First-principles data

r2SCAN meta-GGA gives SnSi5CGe5 (space group P3m1) an electronic DOS in a window of about ±0.4 eV centered on the Fermi energy of 0.100 states/eV per atom.
r2SCAN meta-GGA predicts that Cd5 Mg1 Se2 Te4 (space group P3m1) has a calculated energy band gap of 0.90 eV.